G0W0@ωB97X-D3(BJ)//ωB97X-D3(BJ) gives gaseous SiEt(OMe)3 (name: ethyltrimethoxysilane) an electron binding energy of occupied level 13, numbered downward from the highest with degenerate levels taken together of 16.5 eV and an electron binding energy of occupied level 14, numbered downward from the highest with degenerate levels taken together of 17.8 eV. G0W0@ωB97X-D3(BJ)//ωB97X-D3(BJ) predicts that gaseous Hf(SiH3)(NMe2)3 (name: tris(dimethylamido)(silyl)hafnium) (remark: not checked against measurements) has an electron binding energy of occupied level 13, numbered downward from the highest with degenerate levels taken together of 20.0 eV, an electron binding energy of occupied level 14, numbered downward from the highest with degenerate levels taken together of 23.0 eV, an electron binding energy of occupied level 15, numbered downward from the highest with degenerate levels taken together of 27.2 eV and an electron binding energy of occupied level 16, numbered downward from the highest with degenerate levels taken together of 39.2 eV. G0W0@ωB97X-D3(BJ)//ωB97X-D3(BJ) gives gaseous Hf(NMe2)2 (name: bis(dimethylamido)hafnium) (remark: not checked against measurements) an electron binding energy of occupied level 13, numbered downward from the highest with degenerate levels taken together of 22.9 eV and an electron binding energy of occupied level 14, numbered downward from the highest with degenerate levels taken together of 27.2 eV. G0W0@ωB97X-D3(BJ)//ωB97X-D3(BJ) gives gaseous Co(NMe2) (name: (dimethylamido)cobalt) (remark: not checked against measurements; a ground state's spin is unsure; spin-contaminated) an electron binding energy of occupied level 13, numbered downward from the highest with degenerate levels taken together of 12.6 eV, an electron binding energy of occupied level 14, numbered downward from the highest with degenerate levels taken together of 13.3 eV, an electron binding energy of occupied level 15, numbered downward from the highest with degenerate levels taken together of 14.5 eV, an electron binding energy of occupied level 16, numbered downward from the highest with degenerate levels taken together of 14.9 eV, an electron binding energy of occupied level 17, numbered downward from the highest with degenerate levels taken together of 15.1 eV and an electron binding energy of occupied level 18, numbered downward from the highest with degenerate levels taken together of 15.4 eV. G0W0@ωB97X-D3(BJ)//ωB97X-D3(BJ) predicts that gaseous ZrCpMe3 (name: (cyclopentadienyl)trimethylzirconium) (remark: not checked against measurements) has an electron binding energy of occupied level 13, numbered downward from the highest with degenerate levels taken together of 27.2 eV and an electron binding energy of occupied level 14, numbered downward from the highest with degenerate levels taken together of 36.1 eV. G0W0@ωB97X-D3(BJ)//ωB97X-D3(BJ) gives gaseous Ge(Me-amd)2 (name: bis(N,N'-dimethylacetamidinato)germanium) an electron binding energy of occupied level 13, numbered downward from the highest with degenerate levels taken together of 15.9 eV, an electron binding energy of occupied level 14, numbered downward from the highest with degenerate levels taken together of 16.2 eV, an electron binding energy of occupied level 15, numbered downward from the highest with degenerate levels taken together of 16.4 eV, an electron binding energy of occupied level 16, numbered downward from the highest with degenerate levels taken together of 16.9 eV and an electron binding energy of occupied level 17, numbered downward from the highest with degenerate levels taken together of 17.7 eV. G0W0@ωB97X-D3(BJ)//ωB97X-D3(BJ) gives gaseous RuMeF2 (name: difluoro(methyl)ruthenium) (remark: not checked against measurements) an electron binding energy of occupied level 13, numbered downward from the highest with degenerate levels taken together of 15.6 eV, an electron binding energy of occupied level 14, numbered downward from the highest with degenerate levels taken together of 16.0 eV, an electron binding energy of occupied level 15, numbered downward from the highest with degenerate levels taken together of 16.1 eV, an electron binding energy of occupied level 16, numbered downward from the highest with degenerate levels taken together of 16.6 eV, an electron binding energy of occupied level 17, numbered downward from the highest with degenerate levels taken together of 22.7 eV and an electron binding energy of occupied level 18, numbered downward from the highest with degenerate levels taken together of 34.9 eV. G0W0@ωB97X-D3(BJ)//ωB97X-D3(BJ) gives gaseous W(C6H6)(CO)3 (name: (benzene)tricarbonyltungsten) (remark: not checked against measurements) an electron binding energy of occupied level 13, numbered downward from the highest with degenerate levels taken together of 18.5 eV, an electron binding energy of occupied level 14, numbered downward from the highest with degenerate levels taken together of 20.7 eV, an electron binding energy of occupied level 15, numbered downward from the highest with degenerate levels taken together of 24.7 eV, an electron binding energy of occupied level 16, numbered downward from the highest with degenerate levels taken together of 27.5 eV and an electron binding energy of occupied level 17, numbered downward from the highest with degenerate levels taken together of 33.3 eV. G0W0@ωB97X-D3(BJ)//ωB97X-D3(BJ) predicts that gaseous RuOF3 (name: trifluorooxoruthenium) (remark: not checked against measurements) has an electron binding energy of occupied level 13, numbered downward from the highest with degenerate levels taken together of 18.1 eV, an electron binding energy of occupied level 14, numbered downward from the highest with degenerate levels taken together of 31.4 eV and an electron binding energy of occupied level 15, numbered downward from the highest with degenerate levels taken together of 36.3 eV. G0W0@ωB97X-D3(BJ)//ωB97X-D3(BJ) predicts that gaseous MoCl2I (name: dichloroiodomolybdenum) (remark: not checked against measurements) has an electron binding energy of occupied level 13, numbered downward from the highest with degenerate levels taken together of 13.7 eV, an electron binding energy of occupied level 14, numbered downward from the highest with degenerate levels taken together of 13.9 eV, an electron binding energy of occupied level 15, numbered downward from the highest with degenerate levels taken together of 21.2 eV and an electron binding energy of occupied level 16, numbered downward from the highest with degenerate levels taken together of 25.0 eV. G0W0@ωB97X-D3(BJ)//ωB97X-D3(BJ) gives gaseous SnMe2I (name: iododimethyltin) (remark: not checked against measurements) an electron binding energy of occupied level 13, numbered downward from the highest with degenerate levels taken together of 20.7 eV, an electron binding energy of occupied level 14, numbered downward from the highest with degenerate levels taken together of 22.3 eV and an electron binding energy of occupied level 15, numbered downward from the highest with degenerate levels taken together of 22.6 eV. G0W0@ωB97X-D3(BJ)//ωB97X-D3(BJ) gives gaseous CrOCl2 (name: dichlorooxochromium) (remark: not checked against measurements) an electron binding energy of occupied level 13, numbered downward from the highest with degenerate levels taken together of 15.3 eV, an electron binding energy of occupied level 14, numbered downward from the highest with degenerate levels taken together of 15.5 eV, an electron binding energy of occupied level 15, numbered downward from the highest with degenerate levels taken together of 25.1 eV, an electron binding energy of occupied level 16, numbered downward from the highest with degenerate levels taken together of 29.8 eV and an electron binding energy of occupied level 17, numbered downward from the highest with degenerate levels taken together of 30.5 eV. G0W0@ωB97X-D3(BJ)//ωB97X-D3(BJ) predicts that gaseous NHtBu (name: tert-butylaminyl radical) (remark: not checked against measurements) has an electron binding energy of occupied level 13, numbered downward from the highest with degenerate levels taken together of 24.4 eV, an electron binding energy of occupied level 14, numbered downward from the highest with degenerate levels taken together of 27.3 eV and an electron binding energy of occupied level 15, numbered downward from the highest with degenerate levels taken together of 28.1 eV. G0W0@ωB97X-D3(BJ)//ωB97X-D3(BJ) gives gaseous SnBr2I (name: dibromoiodotin) (remark: not checked against measurements) an electron binding energy of occupied level 13, numbered downward from the highest with degenerate levels taken together of 16.2 eV, an electron binding energy of occupied level 14, numbered downward from the highest with degenerate levels taken together of 21.5 eV, an electron binding energy of occupied level 15, numbered downward from the highest with degenerate levels taken together of 24.0 eV and an electron binding energy of occupied level 16, numbered downward from the highest with degenerate levels taken together of 24.4 eV. G0W0@ωB97X-D3(BJ)//ωB97X-D3(BJ) gives gaseous SePhCl (name: chloro(phenyl)selenium) an electron binding energy of occupied level 13, numbered downward from the highest with degenerate levels taken together of 17.5 eV and an electron binding energy of occupied level 14, numbered downward from the highest with degenerate levels taken together of 19.4 eV.